crystal; symmetry; functional; m_e* [m_0]
CrBiBr6; C2; MGGAC; 2.04